PBE gives Mn2IrPd (P4/mmm) a volumetric mass density of 12.02 g/cm^3, an avg. NN distance rNN of 2.664 Å, a lattice parameter along the a axis of 2.779 Å, a unit cell dimension c of 7.305 Å and a mean distance between the iridium site and the 12 closest atoms of 2.690 Å.